ωB97M-V//ωB97X-D3(BJ) run on gas-phase dissociation Zr(NMe2)3(O2CH)⁺ → Zr(NMe2)3 + O2CH⁺ (rearranged) (remark: not checked against measurements) finished: reaction energy for dissociation at 0 K = 6.35 eV